Computed values

[PET-OMat-S (machine-learned potential)] TaAu6Al [P4/mmm]: elastic constant C11 = 206.4 GPa, elastic constant C12 = 79.74 GPa, elastic constant C13 = 131.2 GPa, elastic constant C33 = 185.0 GPa, elastic constant C44 = 30.54 GPa
[PET-MAD-S 1.6 (machine-learned potential)] PdRuAs [P4/nmm]: elastic constant C11 = 207.9 GPa, elastic constant C12 = 98.25 GPa, elastic constant C13 = 134.5 GPa, elastic constant C33 = 285.7 GPa, elastic constant C44 = -57.75 GPa
[DFT-PBEsol] In2EuO4I [P4/mmm] (remark: doubtful: the cell is unstable against strain in DFT): elastic constant C11 = 163.7 GPa, elastic constant C12 = 70.03 GPa, elastic constant C13 = 11.70 GPa, elastic constant C33 = 68.97 GPa, elastic constant C44 = -29.85 GPa
[DFT-PBEsol] SrGeP [P4/nmm] (remark: doubtful: the cell is unstable against strain in DFT): elastic constant C11 = 75.03 GPa, elastic constant C12 = 49.51 GPa, elastic constant C13 = 8.92 GPa, elastic constant C33 = 136.6 GPa, elastic constant C44 = -46.65 GPa
[MACE-MPA-0 (machine-learned potential)] Zn2Si [P-3m1] (remark: doubtful: it relaxed to a cell whose proportions differ from the given one's by over 8%): elastic constant C11 = 124.2 GPa, elastic constant C12 = 76.59 GPa, elastic constant C13 = 53.92 GPa, elastic constant C33 = 96.77 GPa, elastic constant C44 = 2.11 GPa
[DFT-PBEsol] Al2ScZn [F-43m] (remark: doubtful: the cell is unstable against strain in DFT): elastic constant C11 = 47.24 GPa, elastic constant C12 = 94.85 GPa, elastic constant C44 = 36.31 GPa
[PET-OMat-S (machine-learned potential)] NaICl2 [R-3m] (remark: doubtful: the cell is unstable against strain in DFT): elastic constant C11 = 5.85 GPa, elastic constant C12 = 22.63 GPa, elastic constant C13 = 3.08 GPa, elastic constant C33 = 11.73 GPa, elastic constant C44 = 4.65 GPa
[DFT-PBEsol] AuCsBr6 [R-3] (remark: doubtful: the cell is unstable against strain in DFT): elastic constant C11 = 15.71 GPa, elastic constant C12 = 7.98 GPa, elastic constant C13 = 6.79 GPa, elastic constant C33 = 25.11 GPa, elastic constant C44 = -1.80 GPa
[DFT-HSE06] FeMn2Si [F-43m] (remark: not the ground state; doubtful): elastic constant C11 = 2.46 GPa, elastic constant C12 = 114.1 GPa, elastic constant C44 = -81.05 GPa
[PET-OMat-S (machine-learned potential)] HfMg4GeO8 [F-43m]: elastic constant C11 = 189.4 GPa, elastic constant C12 = 112.1 GPa, elastic constant C44 = -25.30 GPa
[MACE-MPA-0+D3(BJ) (machine-learned potential)] CdAgPO4 [I-4]: elastic constant C11 = 75.12 GPa, elastic constant C12 = 76.50 GPa, elastic constant C13 = 53.59 GPa, elastic constant C33 = 45.86 GPa, elastic constant C44 = 8.58 GPa
[DFT-PBEsol] indium monosulfide (InS) [I4/mmm] (remark: doubtful: the cell is unstable against strain in DFT): elastic constant C11 = 50.66 GPa, elastic constant C12 = 87.20 GPa, elastic constant C13 = 33.28 GPa, elastic constant C33 = 67.92 GPa, elastic constant C44 = 13.81 GPa
[MACE-MPA-0 (machine-learned potential)] GaBiAg2S4 [I-4] (remark: doubtful: the cell is unstable against strain in DFT): elastic constant C11 = 52.00 GPa, elastic constant C12 = 40.47 GPa, elastic constant C13 = 40.62 GPa, elastic constant C33 = 51.48 GPa, elastic constant C44 = -5.69 GPa
[PET-OMat-S (machine-learned potential)] CuRuNb2 [Fm-3m] (remark: doubtful: the cell is unstable against strain in DFT): elastic constant C11 = 136.2 GPa, elastic constant C12 = 199.9 GPa, elastic constant C44 = 20.65 GPa
[MACE-MPA-0 (machine-learned potential)] Ag2Sn3 [P-3m1]: elastic constant C11 = 49.24 GPa, elastic constant C12 = 46.44 GPa, elastic constant C13 = 40.09 GPa, elastic constant C33 = 46.79 GPa, elastic constant C44 = 4.99 GPa
[rVV10] BaSe2O6 [R3]: elastic constant C11 = 23.81 GPa, elastic constant C12 = 16.33 GPa, elastic constant C13 = -1.40 GPa, elastic constant C33 = 12.90 GPa, elastic constant C44 = 0.40 GPa, highest zone-centre vibration of the computed cell = 818.8 cm⁻¹
[DFT-PBEsol] RhMo3 [P6_3/mmc] (remark: doubtful: the cell is unstable against strain in DFT): elastic constant C11 = 108.2 GPa, elastic constant C12 = 432.8 GPa, elastic constant C13 = 239.0 GPa, elastic constant C33 = 370.9 GPa, elastic constant C44 = 38.85 GPa
[DFT (LDA)] MgSrBr2 [R-3m]: elastic constant C11 = 15.67 GPa, elastic constant C12 = 4.36 GPa, elastic constant C13 = 1.27 GPa, elastic constant C33 = 20.53 GPa, elastic constant C44 = -2.31 GPa
[PET-OMat-S (machine-learned potential)] Ni2PtGe3 [P4/mmm]: elastic constant C11 = 131.1 GPa, elastic constant C12 = 126.2 GPa, elastic constant C13 = 121.3 GPa, elastic constant C33 = 125.8 GPa, elastic constant C44 = -8.47 GPa
[MACE-MPA-0 (machine-learned potential)] Ag3Zr2 [P4/nmm]: elastic constant C11 = 96.04 GPa, elastic constant C12 = 110.8 GPa, elastic constant C13 = 102.9 GPa, elastic constant C33 = 128.4 GPa, elastic constant C44 = 56.70 GPa
[DFT-PBEsol] TaCuO3 [R-3] (remark: doubtful: the cell is unstable against strain in DFT): elastic constant C11 = 220.7 GPa, elastic constant C12 = 135.7 GPa, elastic constant C13 = 46.69 GPa, elastic constant C33 = 105.1 GPa, elastic constant C44 = -10.26 GPa
[PET-OMat-S (machine-learned potential)] Ga6ZnCa [P4/mmm]: elastic constant C11 = 45.71 GPa, elastic constant C12 = 46.81 GPa, elastic constant C13 = 36.02 GPa, elastic constant C33 = 67.14 GPa, elastic constant C44 = 8.36 GPa
[DFT-r2SCAN] Pd5Fe4 [I4/mmm] (remark: doubtful: the cell is unstable against strain in DFT): elastic constant C11 = 182.5 GPa, elastic constant C12 = 216.4 GPa, elastic constant C13 = 150.8 GPa, elastic constant C33 = 200.2 GPa, elastic constant C44 = -29.60 GPa
[DFT-PBEsol] Ga2Al2LuN5 [R3m] (remark: doubtful: the cell is unstable against strain in DFT): elastic constant C11 = 297.7 GPa, elastic constant C12 = 121.7 GPa, elastic constant C13 = 84.55 GPa, elastic constant C33 = 373.2 GPa, elastic constant C44 = -20.25 GPa
[rev-vdW-DF2] Ir2AlSi [Fm-3m] (remark: doubtful: the cell is unstable against strain in DFT): elastic constant C11 = 115.1 GPa, elastic constant C12 = 294.1 GPa, elastic constant C44 = 78.08 GPa
[DFT-PBEsol] GaRhV2 [P4/mmm] (remark: doubtful: the cell is unstable against strain in DFT): elastic constant C11 = 216.2 GPa, elastic constant C12 = 240.7 GPa, elastic constant C13 = 172.4 GPa, elastic constant C33 = 286.3 GPa, elastic constant C44 = 96.39 GPa
[SevenNet-0 (machine-learned potential)] potassium thioantimonite (K3SbS3) [R3m]: elastic constant C11 = 10.10 GPa, elastic constant C12 = 5.49 GPa, elastic constant C13 = 14.13 GPa, elastic constant C33 = 29.34 GPa, elastic constant C44 = 3.47 GPa
[DFT-r2SCAN] PtPb4S4Se [R-3m]: elastic constant C11 = -290.7 GPa, elastic constant C12 = 437.5 GPa, elastic constant C13 = 57.46 GPa, elastic constant C33 = 83.41 GPa, elastic constant C44 = 1.84 GPa
[SevenNet-l3i5 (machine-learned potential)] In2Ni4Rh2BC [I4/mmm] (remark: doubtful: the cell is unstable against strain in DFT): elastic constant C11 = 101.6 GPa, elastic constant C12 = 254.2 GPa, elastic constant C13 = 106.8 GPa, elastic constant C33 = 287.9 GPa, elastic constant C44 = 16.84 GPa
[PET-OMAD-S (machine-learned potential)] In2ZrTi [P4mm] (remark: doubtful: the cell is unstable against strain in DFT): elastic constant C11 = 132.4 GPa, elastic constant C12 = 32.35 GPa, elastic constant C13 = 54.97 GPa, elastic constant C33 = 110.3 GPa, elastic constant C44 = -335.9 GPa
[PET-OMAD-S (machine-learned potential)] TiWGe [P4/nmm] (remark: doubtful: the cell is unstable against strain in DFT): elastic constant C11 = 132.8 GPa, elastic constant C12 = 277.3 GPa, elastic constant C13 = 121.0 GPa, elastic constant C33 = 370.8 GPa, elastic constant C44 = 63.09 GPa
[PET-OMat-S (machine-learned potential)] AuTi2 [I4/mcm]: elastic constant C11 = 135.4 GPa, elastic constant C12 = 116.9 GPa, elastic constant C13 = 86.99 GPa, elastic constant C33 = 210.7 GPa, elastic constant C44 = 8.79 GPa